DFT results

3C-SiC (F-43m), Al on Si's site next to a vacancy of C, 3C polytype, charge 0, spin 1/2, about Cs symmetry, nucleus: Si with 4 C at 1.87 to 1.89 Å, 3.02 Å from the atom with the most spin, mean of 2 alike | HSE06 (remark: the isotropic part lacks core polarization) | isotropic ²⁹Si hyperfine coupling a: -23.9 MHz | axial ²⁹Si hyperfine coupling b (A∥ = a + 2b): -2.29 MHz
Zn4SeS3 (No. 215), Mo_{i} defect, ordered alloy | DD-RSH-CAM (remark: a lower state may be missing; less sure for a partly filled d or f shell; a charge may not be stable; this method missed its lab check) | transition level above valence band (0/-1): 3.69 eV | transition level below conduction band (0/-1): 0.01 eV
β-Si3N4, (B_{Si} + Ti_{Si}) complex, charge 0, spin 1/2, about Cs symmetry, nucleus: Ti with 4 N at 1.86 to 1.96 Å, part of the defect, 1.96 Å from the atom with the most spin | HSE06 (remark: transition-metal guests' couplings missed their lab check) | principal ⁴⁷Ti hyperfine value (smallest in size): 3.83 MHz | principal ⁴⁷Ti hyperfine value (middle in size): 6.99 MHz | principal ⁴⁷Ti hyperfine value (largest in size): 7.44 MHz | core-polarization part of the isotropic ⁴⁷Ti hyperfine coupling: -1.04 MHz
fivefold site of CrF3(01-12), reaction Cr* + 3 F* + 3 CH4(g) → Cr vacancy + Cr(CH3)3(g) + 3 HF(g) at a top Cr atom (originally bonded to 5 F), 1.27 nm² surface cell | rev-vdW-DF2//r²SCAN+rVV10 (remark: r2SCAN+rVV10 missed its lab check on which materials etch; includes a rearrangement of the surface; its electronic state is in doubt) | overall reaction energy per atom removed: 9.74 eV